| formula | space group | system | functional | remark | surface formation energy [J m⁻²] |
|---|---|---|---|---|---|
| (110)-oriented H6 Pt1 Sr2 surface | #64 | 10.3 Å thin film | r2SCAN | - | 0.6 |
| SrAu3 | R-3m | (11-20) surface, 11.7 Å film | PET-OMAD-S (machine-learned potential) | - | 0.8 |
| ε1-Cu3Ge | Pmmn | (100) surface, 6.2 Å film | WC | doubtful: it includes the strain energy of another functional's geometry | 1.2 |
| Cs2AgFeCl6 | Fm-3m | (110) surface, 7.1 Å film | PBEsol | not the ground state | 0.2 |
| SrRhSn | P4/nmm | (100) surface, 13.4 Å film | HSE06 | doubtful: it includes the strain energy of another functional's geometry | 0.7 |
| SrZrSe3 | Pnma | (010) surface, 7.9 Å film | r2SCAN+D3(BJ) | doubtful: it includes the strain energy of another functional's geometry | 0.7 |
| (100)-oriented Ba1 Mn1 N3 surface | #63 | 6.2 Å thin film | r2SCAN | doubtful: the cells may differ in a second way, such as a distortion that only some of them made, so their differences needn't come from the stated change | 1.0 |
| (001)-oriented ordered Ba0.5Sr0.5 surface | #141 | 9.6 Å thin film | N12-SX | doubtful: it includes the strain energy of another functional's geometry | 0.4 |
| Ru2RhNi2Al5 | P4mm | (110) surface, 6.3 Å film | HSE06 | doubtful: it includes the strain energy of another functional's geometry | 2.1 |
| (110)-oriented magnesium metasilicate post-perovskite surface | #63 | 5.2 Å thin film | PBEsol | - | 1.1 |
| NiCu2Al | I-4m2 | (100) surface, 7.2 Å film | WC | doubtful: it includes the strain energy of another functional's geometry | 1.9 |
| (010)-oriented Ga2 O7 Ti2 surface | #14 | 14.7 Å thin film | WC | doubtful: it includes the strain energy of another functional's geometry | 1.0 |
| (001)-oriented Ga6 Mn5 surface | #71 | 11.8 Å thin film | HSE12 | doubtful: it includes the strain energy of another functional's geometry | 0.6 |
| (10-10)-oriented Au1 Ni2 Pt1 Sc4 surface | #166 | 6.6 Å thin film | PBEsol | - | 1.6 |
| ScInAl2N4 | C2/m | (010) surface, 6.1 Å film | HSE06 | doubtful: it includes the strain energy of another functional's geometry | 2.2 |
| (100)-oriented Ca1 Ga1 Si1 Zn2 surface | #119 | 4.0 Å thin film | LDA | doubtful: it includes the strain energy of another functional's geometry | 1.0 |